Simulation summary

With r2SCAN+rVV10, we obtain for Cu2CsCl3 (Cmcm) a magnetic moment of 0.00 Bohr magnetons per atom.
Calculations on CrW7 (Im-3m) with DFT-r2SCAN yield a magnetic moment of 0.06 Bohr magnetons per atom.